Calculated properties

reaction Ru(EtCp)2* → Ru(EtCp)* + (EtCp)* on Ru(0001) precovered with 7.5 O per nm², 1.59 nm² cell by harmonic transition-state theory on RPBE//rev-vdW-DF2 (remark: DFT didn't follow the whole path; may be too fast, as any rise to the separated fragments isn't counted) => log10 of the reaction probability per collision from the gas (300 °C, if the layer doesn't block it) -26.9
α-cristobalite SiO2(101) with 2.4 OSiMe3 and 2.4 OH per nm², surface Si atom (bonded to O and 2 C, and to O of the adsorbate; 1.2 Å below the adsorbate-free surface's top heavy atom) beside reacted O3 (turned into CH3O3 (with CH3 from the slab, on Si)), coverage 0.61 per nm² by HSE06 ΔSCF on r2SCAN+rVV10 geometries (remark: its lab check passed, but had no case like this; one of several forms of this termination; other products may be lower) => core-level Si 2p3/2 binding energy (from the vacuum level of the adsorbate-free surface, calibrated to one measured line) 106.56 eV, core-level Si 2p3/2 binding-energy shift (relative to the substrate's own line) -1.31 eV
O vacancy holding two H in amorphous Ga-Zn oxide (Ga:Zn = 1:2), mean over sites by r2SCAN (remark: a learned potential made the glass; not checked against measurements; the RPA puts such levels lower in energy) => transition level below conduction band (+2/0) -0.20 eV, transition level below conduction band (+2/0, after any downhill hop at each charge) -0.15 eV
Si atom adsorbed on the Si-terminated (110) surface of Pt₂Si (space group I4/mmm), ideal cut, lowest-energy termination by PBEsol (remark: the same calculation in r2SCAN missed its lab check on pure metals' adatoms) => migration barrier (along [-110]) 0.20 eV, activation energy of diffusion, formation plus migration (along [-110], stoichiometric crystal at 300 °C) 1.84 eV, migration barrier (across [-110]) 0.21 eV, activation energy of diffusion, formation plus migration (across [-110], stoichiometric crystal at 300 °C) 1.85 eV